bare Rh(111) surface, surface Rh atom (bonded to 9 Rh, and to Mo of the adsorbate; 0.1 Å above the adsorbate-free surface's top heavy atom; one of 3 alike) beside the adsorbed product of the step MoO2Cl* → MoO2* + Cl* (earlier: MoO2Cl2 dissociates at its bond to Cl), θ = 1.01 nm⁻²; RPBE ΔSCF on r2SCAN+rVV10 geometries (remark: its lab check passed, but had no case like this; the product may have lower forms); Fermi-referenced Rh 3d5/2 XPS binding energy calibrated to a single measured peak: 307.07 eV; Rh 3d5/2 chemical shift referenced to the substrate's own Rh 3d5/2 line: -0.15 eV